Calculations on a vacuum-separated HfO2 (100) slab containing 6 cation planes and constructed from the non-centrosymmetric orthorhombic structure (space group Pca2_1) (polar axis c, 1×2 cell, bare, doped with 1 Zr for Hf per 51 Å² cell, dopants in the middle layers) with LDA on r²SCAN+rVV10 geometries (remark: not checked against measurements) yield a solution energy (taking up monoclinic ZrO2 and giving off monoclinic HfO2) of -0.015 eV per Zr and a magnitude of the change on doping in the vacuum-level step of 0.03 eV.